DFT results

Formula & Space group & Case & Functional & Remark & ΔH$_f$ [eV atom⁻¹] \\
\hline
Mg$_6$In$_2$N & Fm$\bar{3}$m & - & vdW-DF3-opt1 & doubtful: it includes the strain energy of another functional's geometry & -0.3 \\
In$_2$Sb$_4$O$_8$BrCl & I4/mmm & - & LDA & doubtful: it includes the strain energy of another functional's geometry & -1.6 \\
SrPb$_3$Ge$_2$Se$_8$ & C2 & - & PBEsol & - & -0.6 \\
In$_4$GaPAs$_4$ & Cm & - & r2SCAN & - & -0.4 \\
Pb$_4$Cd$_2$Te$_3$Se$_3$ & C2 & - & r2SCAN & - & -0.5 \\
Sr2Nb2O7 & Cmc21 & - & PBEsol & - & -3.1 \\
delta-GaSe & P6$_3$mc & 2D sheet, 1L & r2SCAN+D3(BJ) & - & -0.6 \\
Ba2ScTiO6 & Fm-3m & - & PBEsol & - & -3.1 \\
RhCu$_3$Al$_6$ & P3m1 & - & SG4 & doubtful: it includes the strain energy of another functional's geometry & -0.4 \\
NaPdTl2F6 & I4/mmm & - & BEEF-vdW & doubtful: it includes the strain energy of another functional's geometry & -1.9 \\
Te2SeO7 & Pmn21 & sheet, 1 layer & r2SCAN+D3(BJ) & - & -0.8 \\
ordered Ta$_{0.5}$Nb$_{0.5}$N & P$\bar{6}$2m & - & r2SCAN & - & -1.3 \\
AgHgSI & Pmma & - & HSE06 & - & -0.4 \\
SrPb3O4 & Pm-3m & - & LDA & doubtful: it includes the strain energy of another functional's geometry & -1.6 \\
Cr$_3$Fe & R$\bar{3}$m & - & OFR2 & doubtful: it includes the strain energy of another functional's geometry & 0.1 \\
TaNbCo2P2 & Pmn21 & - & r2SCAN & - & -0.8 \\